Simulation summary

Task: estimate the PBEsol+SOC result for Fe9Al2Zn (P-3m1).
Answer: density of states within about 0.4 eV of the Fermi energy 0.794 states/eV per atom, maximum local spin moment 2.382 μB and max. abs. orbital moment on a single atom 0.060 μB

Q: What does MACE-MPA-0 (machine-learned potential) give for NaLiBe2P2 (P-3m1)?
A: The isotropic shear modulus μ (Hill approximation) is 39.94 GPa, the isotropic Young's modulus in the Voigt–Reuss–Hill (VRH) scheme is 97.93 GPa, the c11 is 188.9 GPa, the c12 is 48.24 GPa, the c13 is 23.56 GPa and the c33 is 59.12 GPa.